DFT results

Within rev-vdW-DF2, the band of the antisymmetric Hf-O stretch of OH bonded to two Hf (one mode per cell) at the reacting site after the step O-H* + HfCl4 → O-HfCl3* + HCl on amorphous HfO2 with 6.7 OH per nm² (1.2 nm² cell) (remark: one small patch, and a learned potential made the glass; the product may have lower forms) is found to have an avg. bond length (stretching bonds) of 2.136 Å.

Within rev-vdW-DF2, the band of the O-H stretch of hydrogen-bonded OH bonded to Si (the lower in wavenumber of 2 such; one mode per cell) at the reacting site before the step (O)2Hf(NEtMe)2* + H2O → (O)2Hf(NEtMe)(OH)* + HNEtMe (earlier: Hf(NEtMe)4 binds at O-H and loses NEtMe as HNEtMe, then the grafted group loses NEtMe as HNEtMe to another O-H) on amorphous SiO2 surface carrying 4.1 × 10¹⁴ OH/cm² (1.5 nm² cell) (remark: one small patch, and a learned potential made the glass) is found to have an avg. bond length (stretching bonds) of 0.989 Å.